Computed values

## ordered Si₀.₅Ge₀.₅ in P3m1, +3.6% strain along [11-20], no Poisson relaxation
PET-OMat-S (machine-learned potential) results
elastic strain energy: 12.03 meV/atom
longitudinal stress in uniaxial tension (+) or compression (−): 4.704 GPa

## Ge₂Ga₂Te₅ in P-3m1
LDA results
density of electronic states g(E) within roughly 0.2 eV on either side of the Fermi level: 0.436 states/eV per atom